[the single-layer tool (HSE06, on r2SCAN+rVV10's structure)] ScSb₃Te₆ (space group R3̄m, rhombohedral): isolated monolayer bandgap (HSE06) = 1.14 eV